Calculated properties

Crystal	Space group	Theory	Remark	Result	observed
HoCu3Cl6	R3	HSE06 hybrid DFT	4f levels left out	theoretical bandgap energy 4.4 eV	-
V3H2	C2/m	r2SCAN meta-GGA	-	calculated density 5.89 g/cm3; ΔE vs. competing phases 25 meV atom⁻¹; cohesive energy (E_coh) 3.94 eV/atom; density of states at the Fermi energy 0.52 per eV per atom	-
RbMgBO3	P213	HSE06 hybrid DFT	-	theoretical bandgap energy 6.1 eV	-
ThPtSi	I41md	r2SCAN meta-GGA	-	ρph(300 K) along the most conductive axis 87.12 μΩ·cm	-
Na4BiInO6	C2	HSE06 hybrid DFT	-	net spin moment 0.0 μ_B/atom	-
Be(N3)Cl	P2/c	r2SCAN+rVV10	-	ΔE vs. competing phases 298 meV atom⁻¹	-
Cs2AgSbTe4	I-42m	r2SCAN+rVV10	-	V/N 38 Å³/atom	-
Ca(OH)F	Pmn21	HSE06 hybrid DFT	-	net spin moment 0.0 μ_B/atom	-
YRhH3	Pm-3m	DFT (PBE)	-	V/N 10 Å³/atom	-
BaZnSb2	P21/m	r2SCAN+rVV10	-	calculated density 6.18 g/cm3; ΔE vs. competing phases -3 meV atom⁻¹; cohesive energy (E_coh) 3.13 eV/atom; density of states at the Fermi energy 0.07 per eV per atom	BaZnSb2 (SrZnBi2 type, I4/mmm): density = 6.12 g/cm³ (single crystal, X-ray density, X-ray diffraction)
Li2Hg2In	P4/mbm	r2SCAN meta-GGA	-	E_form -0.3 eV/atom	-
Sr4N2IF	R-3m	r2SCAN meta-GGA	-	net spin moment 0.0 μ_B/atom	-